Computed values

Formula	Symmetry	Case	Functional	Remark	Highest phonon wavenumber at q = 0 (without LO–TO splitting) [cm^-1]
Hf3Zr3PtCu	R3	-	PET-OMat-S (machine-learned potential)	without LO-TO splitting	222
β-manganese(II) pyrovanadate	C2/m, #12	-1.6% equibiaxial strain in (001)	PBEsol	doubtful: it relaxed to a cell whose proportions differ from the given one's by over 8%; without LO-TO splitting	750
yttrium monoselenide	Fm-3m, #225	with the lattice vectors of YPo	SOGGA11	without LO-TO splitting	104
Ge3Si4C3	R3m, #160	-	PET-MAD-S 1.6 (machine-learned potential)	without LO-TO splitting	810